First-principles data

When the aqueous cleavage of the Si-O bond of Si(OSiH3)F2-OSiH3 (a cluster model of SiO2) by water (6 further explicit waters, in pure water, associative path) is calculated with PBE0-D3(BJ)/SMD//B3LYP-D4 (remark: this method missed its lab check), the largest free energy barrier at 25 °C measured from the reactants or any preceding minimum is 45.1 kJ mol⁻¹ and the log10 of the pseudo-first-order Eyring rate constant per bond in s⁻¹ at 25 °C in pure water is 4.9.